DFT results

Crystal  Space group  Method  Result
Li$_2$MnGeSe$_4$  Pmn2$_1$  r2SCAN  Mn quadrupolar coupling magnitude 9.32 MHz; highest nuclear quadrupole resonance frequency of manganese 2.78 MHz; principal component of the electric field gradient at the germanium site -0.56 ×10²¹ V/m²; EFG asymmetry parameter η at the Ge site 0.59; Ge quadrupolar coupling magnitude 2.66 MHz; highest nuclear quadrupole resonance frequency of germanium 0.430 MHz
Ba$_3$B$_2$N$_4$ (barium nitridoborate)  P2$_1$2$_1$2$_1$  r2SCAN  electron effective mass m* 1.20 m₀
Fe$_4$NiPt$_4$  I4/mmm  r2SCAN  mean atomic volume 14 Å3/atom
La2InGa  Fm-3m  r2SCAN  g(E$_F$) 0.43 per eV per atom
LaZn  Pnma  r2SCAN  principal component of the electric field gradient at the lanthanum site 14.9 ×10²¹ V/m²; EFG asymmetry parameter η at the La site 0.54; La quadrupolar coupling magnitude 74.1 MHz; highest nuclear quadrupole resonance frequency of lanthanum 15.4 MHz; principal component of the electric field gradient at the zinc site 4.28 ×10²¹ V/m²; EFG asymmetry parameter η at the Zn site 0.13
Sr$_3$Fe$_2$IrO$_9$  P$\bar{3}$m1  r²SCAN+U  size of the spin moment per iron atom with spin-orbit interaction included 3.82 Bohr magnetons; size of the spin moment per iridium atom with spin-orbit interaction included 1.12 Bohr magnetons
NbNi$_3$Se$_4$  P$\bar{4}$3m  HSE06  calculated band gap 1.6 eV
YMg$_2$Rh$_3$  P$\bar{3}$m1  r2SCAN  modulus of rigidity (G) 53.5 GPa; Young's modulus E 140 GPa; ν 0.31; mass per unit volume 7.48 g/cc; B 121 GPa; universal anisotropic index 0.05
CoMoF$_6$  R$\bar{3}$  r²SCAN+U  mean atomic volume 13 Å3/atom
Ca4ZnIn  C2/c  r2SCAN  absorption cross section per unit volume of a small sphere in water from 400 to 700 nm 40 μm²/μm³; absorption cross section per unit volume of a small sphere in water from 700 to 1350 nm 5.3 μm²/μm³
Rb$_2$AcReN$_4$  Pmn2$_1$  HSE06  calculated smallest valence-to-conduction band separation at the same k-point 3.01 eV; calculated band-gap energy (incl. SOC) 2.99 eV; calculated direct band gap with SOC 2.99 eV
Mg$_2$CoGe  P6$_3$/mmc  r2SCAN  reflectance dip wavelength 480 nm; reflectance at the dip 41 %
C$_{18}$H$_{20}$CuN$_6$O$_{14}$  P$\bar{1}$  r²SCAN+rVV10  mean atoms-in-molecules (AIM) charge on Cu 1.28 e; mean atoms-in-molecules (AIM) charge on C 0.42 e; mean atoms-in-molecules (AIM) charge on O -0.81 e; mean atoms-in-molecules (AIM) charge on N -0.16 e; mean atoms-in-molecules (AIM) charge on H 0.17 e
BaCdSb2  I4/mmm  r²SCAN+rVV10  Im ε$_{inter}$ at ħω = 3 eV 17; Im ε$_{inter}$ at ħω = 5 eV 8.6
AgBrCl6  P-1  HSE06  calculated smallest valence-to-conduction band separation at the same k-point 1.55 eV; calculated band-gap energy (incl. SOC) 1.52 eV
FrH$_2$  C2/m  r²SCAN+rVV10 shifted to the HSE06 gap  threshold energy for direct absorption of 1 per micrometer 3.29 eV; calculated excess of the optical onset over the energy gap 0.09 eV; threshold energy for direct absorption of 10 per micrometer 3.62 eV; direct optical absorption coefficient α at λ = 589 nm 0.00 per μm; maximum theoretical PV efficiency for a 0.5-micrometer-thick absorber (direct absorption only) 2.2 %
Cu2CoSiS4  Pmn21  r2SCAN  occupied S 3p band center relative to the valence band maximum -4.44 eV
MgNi$_3$In$_2$  P6/mmm  r2SCAN  Im ε$_{inter}$ at ħω = 3 eV 10; Im ε$_{inter}$ at ħω = 5 eV 6.4
LiIO$_3$ (lithium iodate)  P4$_2$/n  r2SCAN  ΔE(VB1–VB2) 0.00 eV
In$_5$As$_3$S$_3$  Pmm2  r²SCAN+rVV10  n-type DOS effective mass 0.11 m₀; effective conduction band density of states (300 K) 9e+17 cm⁻³; energy offset of the second conduction band from the first 1.33 eV; hole effective mass 0.29 m₀; hole density-of-states effective mass 0.93 m₀; effective density of states in the valence band at 300 K 2.3e+19 cm⁻³
LiEuIrH6  F-43m  r2SCAN  nearest-neighbour bond length d(Ir–H) 1.67 Å; nearest-neighbour bond length d(Eu–H) 2.55 Å; nearest-neighbour bond length d(Li–H) 2.55 Å
RhSbS$_4$  C2/m  r²SCAN+rVV10  principal component of the electric field gradient at the rhodium site 2.49 ×10²¹ V/m²; EFG asymmetry parameter η at the Rh site 0.18; principal component of the electric field gradient at the antimony site -9.43 ×10²¹ V/m²; EFG asymmetry parameter η at the Sb site 0.36; Sb quadrupolar coupling magnitude 124 MHz; highest nuclear quadrupole resonance frequency of antimony 36.3 MHz
Ca$_2$YAgS$_4$  P2/m  r²SCAN shifted to the HSE06 gap  calculated excess of the optical onset over the energy gap 1.25 eV; threshold energy for direct absorption of 10 per micrometer 3.86 eV; direct optical absorption coefficient α at λ = 589 nm 0.00 per μm; maximum theoretical PV efficiency for a 0.5-micrometer-thick absorber (direct absorption only) 2.6 %
Nb2B3  Cmcm  r2SCAN  g(E$_F$) 0.27 per eV per atom